| formula | space group | system | theory | longest distance from P to its first shell of neighbours [Å] | strain normal to the (001) plane [%] |
|---|---|---|---|---|---|
| orthorhombic ordered In0.75Ga0.25P0.25Sb0.75 | Pmm2 | +0.75% isotropic strain within the (001) plane | DFT-PBEsol | 2.613 | -0.798 |